Simulation summary

Crystal  Method  Remark  Hole barrier [eV]
P-62m TaN(10-11) on Pm-3m CsPbF3(100)  r2SCAN+rVV10 with HSE06 band edges  this method failed a lab check: a barrier's change between two metals on one substrate  1.48
a-Mg₀.₈Si₀.₂O₀.₈₇N₀.₂₂/GaN  r2SCAN with hybrid band edges  a learned potential made the glass  0.605